{"compound": "orthorhombic Bi2LaSn2", "space_group": "Cmcm", "method": "r²SCAN+rVV10", "interband part of Im ε(ω) at a photon energy of 0.5 eV": 126, "interband part of Im ε(ω) at a photon energy of 0.75 eV": 73, "interband part of Im ε(ω) at a photon energy of 1 eV": 56, "interband part of Im ε(ω) at a photon energy of 1.25 eV": 45, "interband part of Im ε(ω) at a photon energy of 1.5 eV": 38, "interband part of Im ε(ω) at a photon energy of 2 eV": 25}
{"compound": "hexagonal PtSb2Ti6", "space_group": "P-62m", "method": "r2SCAN", "interband part of Im ε(ω) at a photon energy of 0.5 eV": 52, "interband part of Im ε(ω) at a photon energy of 0.75 eV": 41, "interband part of Im ε(ω) at a photon energy of 1 eV": 38, "interband part of Im ε(ω) at a photon energy of 1.25 eV": 37, "interband part of Im ε(ω) at a photon energy of 1.5 eV": 31, "interband part of Im ε(ω) at a photon energy of 2 eV": 21}
{"compound": "rhombohedral CaGa4Rh2Ru", "space_group": "R-3m", "method": "r2SCAN", "interband part of Im ε(ω) at a photon energy of 3 eV": 13, "interband part of Im ε(ω) at a photon energy of 5 eV": 5.4}
{"compound": "orthorhombic Cu3GaGe", "space_group": "Pmmn", "method": "r2SCAN", "interband part of Im ε(ω) at a photon energy of 3 eV": 8.6, "interband part of Im ε(ω) at a photon energy of 5 eV": 8.2}
{"compound": "Au3Sn2Sb2", "space_group": "C2/m", "method": "r²SCAN+rVV10", "interband part of Im ε(ω) at a photon energy of 3 eV": 10, "interband part of Im ε(ω) at a photon energy of 5 eV": 4.7}
{"compound": "hexagonal Be3LuNi2", "space_group": "P6/mmm", "method": "r2SCAN", "interband part of Im ε(ω) at a photon energy of 3 eV": 11, "interband part of Im ε(ω) at a photon energy of 5 eV": 6.0}
{"compound": "BaMg2Au2Sn2", "space_group": "R-3m", "method": "r2SCAN", "interband part of Im ε(ω) at a photon energy of 0.5 eV": 18, "interband part of Im ε(ω) at a photon energy of 0.75 eV": 11, "interband part of Im ε(ω) at a photon energy of 1 eV": 12, "interband part of Im ε(ω) at a photon energy of 1.25 eV": 11, "interband part of Im ε(ω) at a photon energy of 1.5 eV": 13, "interband part of Im ε(ω) at a photon energy of 2 eV": 14}
{"compound": "MgNi4Sn", "space_group": "F-43m", "method": "r2SCAN", "interband part of Im ε(ω) at a photon energy of 3 eV": 10, "interband part of Im ε(ω) at a photon energy of 5 eV": 6.7}
{"compound": "orthorhombic Au2Ca5Ge2", "space_group": "Cmce", "method": "r2SCAN", "interband part of Im ε(ω) at a photon energy of 3 eV": 8.6, "interband part of Im ε(ω) at a photon energy of 5 eV": 5.8}
{"compound": "tetragonal Ag3Mg2Sc2Zn", "space_group": "P-4m2", "method": "r2SCAN", "interband part of Im ε(ω) at a photon energy of 0.5 eV": 78, "interband part of Im ε(ω) at a photon energy of 0.75 eV": 45, "interband part of Im ε(ω) at a photon energy of 1 eV": 28, "interband part of Im ε(ω) at a photon energy of 1.25 eV": 18, "interband part of Im ε(ω) at a photon energy of 1.5 eV": 10, "interband part of Im ε(ω) at a photon energy of 2 eV": 8.5}
{"compound": "orthorhombic MoTa3", "space_group": "Pmma", "method": "r2SCAN", "interband part of Im ε(ω) at a photon energy of 3 eV": 18, "interband part of Im ε(ω) at a photon energy of 5 eV": 17}
{"compound": "hexagonal AuPrSn", "space_group": "P6_3mc", "method": "r2SCAN", "interband part of Im ε(ω) at a photon energy of 0.5 eV": 3.9, "interband part of Im ε(ω) at a photon energy of 0.75 eV": 22, "interband part of Im ε(ω) at a photon energy of 1 eV": 14, "interband part of Im ε(ω) at a photon energy of 1.25 eV": 16, "interband part of Im ε(ω) at a photon energy of 1.5 eV": 24, "interband part of Im ε(ω) at a photon energy of 2 eV": 37}
{"compound": "Sr2Pt5Si4", "space_group": "Fmmm", "method": "r2SCAN", "interband part of Im ε(ω) at a photon energy of 0.5 eV": 79, "interband part of Im ε(ω) at a photon energy of 0.75 eV": 40, "interband part of Im ε(ω) at a photon energy of 1 eV": 22, "interband part of Im ε(ω) at a photon energy of 1.25 eV": 19, "interband part of Im ε(ω) at a photon energy of 1.5 eV": 14, "interband part of Im ε(ω) at a photon energy of 2 eV": 11}
{"compound": "monoclinic Au4Ga2Mg3", "space_group": "C2/m", "method": "r2SCAN", "interband part of Im ε(ω) at a photon energy of 3 eV": 9.4, "interband part of Im ε(ω) at a photon energy of 5 eV": 3.0}
{"compound": "orthorhombic Ba3GaMg", "space_group": "Cmcm", "method": "r²SCAN+rVV10", "interband part of Im ε(ω) at a photon energy of 3 eV": 5.3, "interband part of Im ε(ω) at a photon energy of 5 eV": 2.0}
{"compound": "MnNiPtAl", "space_group": "F-43m", "method": "r2SCAN", "interband part of Im ε(ω) at a photon energy of 0.5 eV": 30, "interband part of Im ε(ω) at a photon energy of 0.75 eV": 15, "interband part of Im ε(ω) at a photon energy of 1 eV": 7.6, "interband part of Im ε(ω) at a photon energy of 1.25 eV": 6.4, "interband part of Im ε(ω) at a photon energy of 1.5 eV": 6.7, "interband part of Im ε(ω) at a photon energy of 2 eV": 9.6}